DFT results

- ZnPt$_2$Cr (I4/mmm, #139): r2SCAN modulus of the Cr atomic spin moment with SO coupling 3.08 μ_B
- MnRaS$_3$ (P6$_3$/mmc, #194): r2SCAN modulus of the Mn atomic spin moment with SO coupling 2.91 μ_B
- RbK2CeI6 (R3): r2SCAN+U modulus of the Ce atomic spin moment with SO coupling 1.02 μ_B, total spin magnetization with SOC 0.99 μB per formula unit
- CrNiBiO$_5$ (P$\bar{1}$, #2): r2SCAN+U modulus of the Ni atomic spin moment with SO coupling 1.68 μ_B, modulus of the Cr atomic spin moment with SO coupling 0.74 μ_B, total spin magnetization with SOC 1.00 μB per formula unit
- OsSrNa$_2$Cl$_8$ (P2/m, #10): r2SCAN+rVV10 modulus of the Os atomic spin moment with SO coupling 1.09 μ_B
- TiFrTe$_2$ (C2/c, #15): r2SCAN+rVV10 modulus of the Ti atomic spin moment with SO coupling 0.89 μ_B, total spin magnetization with SOC 1.00 μB per formula unit
- Fe$_9$HfSc$_2$ (R$\bar{3}$m, #166): r2SCAN modulus of the Sc atomic spin moment with SO coupling 0.64 μ_B, modulus of the Hf atomic spin moment with SO coupling 0.57 μ_B, total spin magnetization with SOC 18.52 μB per formula unit
- Mn$_2$Na$_3$SbO$_6$ (C2/m, #12): r2SCAN+U modulus of the Mn atomic spin moment with SO coupling 4.26 μ_B
- Pt$_5$Mn (C2/m, #12): r2SCAN modulus of the Mn atomic spin moment with SO coupling 4.06 μ_B
- PtCu$_2$O$_5$ (C2/c, #15): r2SCAN+U modulus of the Pt atomic spin moment with SO coupling 0.24 μ_B
- Rb2NpS4 (I4/mmm): r2SCAN+rVV10 modulus of the Np atomic spin moment with SO coupling 1.39 μ_B
- NpLiF$_4$ (C2/c, #15): r2SCAN+U modulus of the Np atomic spin moment with SO coupling 3.38 μ_B